orthorhombic Sr₄Bi₂PN in Amm2; MACE-MPA-0 (machine-learned potential); mean atomic volume 31.6 Å³ per atom